Computed values

## tetragonal Pb4S3Se (space group No. 123)
GGA-PBEsol results
G_H: 31.39 GPa
Young's modulus (Voigt–Reuss–Hill average): 79.72 GPa
second-order elastic constant C11: 98.91 GPa
second-order elastic constant C12: 61.99 GPa
second-order elastic constant C13: 14.07 GPa
second-order elastic constant C33: 141.6 GPa

## tetragonal CdSr2O3 (space group No. 139)
r²SCAN results
G_H: 56.65 GPa
Young's modulus (Voigt–Reuss–Hill average): 143.0 GPa
second-order elastic constant C11: 168.2 GPa
second-order elastic constant C12: 66.71 GPa
second-order elastic constant C13: 60.10 GPa

## hexagonal AuCaAs (space group No. 186)
PET-OMAD-S (machine-learned potential) results
G_H: 31.84 GPa
Young's modulus (Voigt–Reuss–Hill average): 81.74 GPa
second-order elastic constant C11: 150.8 GPa
second-order elastic constant C12: 76.90 GPa
second-order elastic constant C13: 28.74 GPa
second-order elastic constant C33: 67.05 GPa

## hexagonal AlCuZr (space group No. 194)
MACE-MPA-0 (machine-learned potential) results
G_H: 66.25 GPa
Young's modulus (Voigt–Reuss–Hill average): 164.2 GPa
second-order elastic constant C11: 230.2 GPa
second-order elastic constant C12: 72.43 GPa
second-order elastic constant C13: 64.91 GPa
second-order elastic constant C33: 124.0 GPa

## rhombohedral Na3Cs3As2 (space group No. 166)
SevenNet-l3i5 (machine-learned potential) results
G_H: 5.49 GPa
Young's modulus (Voigt–Reuss–Hill average): 14.35 GPa
second-order elastic constant C11: 18.00 GPa
second-order elastic constant C12: 7.48 GPa
second-order elastic constant C13: 8.70 GPa
second-order elastic constant C33: 29.07 GPa

## cubic IrMoGe (space group No. 216)
PET-MAD-S 1.6 (machine-learned potential) results
G_H: 44.05 GPa
Young's modulus (Voigt–Reuss–Hill average): 121.5 GPa
second-order elastic constant C11: 206.5 GPa
second-order elastic constant C12: 147.8 GPa
second-order elastic constant C44: 57.82 GPa
polycrystalline Poisson's ratio ν (Hill average): 0.379

## Cs2Ag2HfSe3S (space group P1)
MACE-MPA-0 (machine-learned potential) results
G_H: 11.88 GPa
Young's modulus (Voigt–Reuss–Hill average): 30.04 GPa
maximum zone-centre phonon frequency ω_max of the modelled cell: 325.1 cm⁻¹
formation energy referenced to the C222 phases of Cs2Ag2HfSe4 and Cs2Ag2HfS4: 0.558 meV per atom
polycrystalline Poisson's ratio ν (Hill average): 0.264
polycrystalline longitudinal elastic wave velocity v_l: 2.658 km/s

## tetragonal Sn4AuCo (space group No. 123)
PET-OMat-S (machine-learned potential) results
G_H: 18.41 GPa
Young's modulus (Voigt–Reuss–Hill average): 50.67 GPa
second-order elastic constant C11: 93.67 GPa
second-order elastic constant C12: 63.98 GPa
second-order elastic constant C13: 48.95 GPa
second-order elastic constant C33: 102.7 GPa